First-principles data

Cu$_{2}$HgSiTe$_{3}$Se (Cm) was studied in HSE06, where its theoretical smallest direct gap equals 0.82 eV, its mass per unit volume equals 6.33 g/cm^3 and its E$_{compound}$ − E$_{competing}$ phases equals 15 meV per atom.